{"formula": "nickel platinum sulfide (NiPt₃S₄)", "sg": "P4₂/m", "xc": "r2SCAN", "volume [Å3/atom]": 16.6}
{"formula": "ytterbium tantalum telluride (YbTa₂Te₄)", "sg": "Pmm2", "xc": "r²SCAN+rVV10", "volume [Å3/atom]": 27.5}
{"formula": "lithium copper manganese sulfide (LiCuMnS₂)", "sg": "Pccm", "xc": "r2SCAN", "volume [Å3/atom]": 17.7}
{"formula": "lutetium bismuth oxide (Lu₄Bi₂O₉)", "sg": "C2/m", "xc": "r2SCAN", "volume [Å3/atom]": 13.9}
{"formula": "Cs6Na2Te", "sg": "Fm-3m", "xc": "PBE", "volume [Å3/atom]": 87.8}
{"formula": "Tl6HgO4", "sg": "P-3m1", "xc": "r²SCAN+rVV10", "volume [Å3/atom]": 22.4}
{"formula": "Ba₄LiB₃N₆", "sg": "R3m", "xc": "r2SCAN", "volume [Å3/atom]": 17.6}
{"formula": "scandium nickel silicide (Sc₂NiSi)", "sg": "Amm2", "xc": "PBE", "volume [Å3/atom]": 17.6}
{"formula": "AgMoO2F4", "sg": "P-1", "xc": "r2SCAN", "volume [Å3/atom]": 14.6}
{"formula": "magnesium zinc phosphide (Mg₂ZnP₂)", "sg": "P3m1", "xc": "r²SCAN+rVV10", "volume [Å3/atom]": 18.1}
{"formula": "V₄SiB₄", "sg": "Immm", "xc": "PBE", "volume [Å3/atom]": 9.4}
{"formula": "manganese cobalt hydride (Mn₂CoH₅)", "sg": "I4mm", "xc": "r2SCAN", "volume [Å3/atom]": 7.4}
{"formula": "FeThSbN", "sg": "P4/nmm", "xc": "r2SCAN", "volume [Å3/atom]": 20.4}
{"formula": "niobium platinum boride (NbPtB)", "sg": "Pnma", "xc": "r2SCAN", "volume [Å3/atom]": 12.8}
{"formula": "In5BiSb4", "sg": "I-4", "xc": "r²SCAN+rVV10", "volume [Å3/atom]": 35.3}
{"formula": "MgV₂Ga₄ intermetallic", "sg": "I4/mmm", "xc": "PBE", "volume [Å3/atom]": 15.8}